| Crystal | Symmetry | Theory | Result |
|---|---|---|---|
| Ga3RhSr2 | P63/mmc | r²SCAN | free-carrier plasma energy without interband screening 3.87 eV; lowest unscreened intraband plasma energy over electric-field directions 3.09 eV; ħω of the lowest plasmon 12.58 eV; −ε1/ε2 at 633 nm 0.05; solar absorptivity of the opaque material 44 %; T_vis of a 10 nm film 28 % |
| AuZr6C4 | Cmcm | r²SCAN | free-carrier plasma energy without interband screening 2.68 eV; lowest unscreened intraband plasma energy over electric-field directions 1.59 eV; ħω of the lowest plasmon 16.19 eV; solar absorptivity of the opaque material 49 %; T_vis of a 10 nm film 33 %; spectral width of the hyperbolic regime 0.00 eV |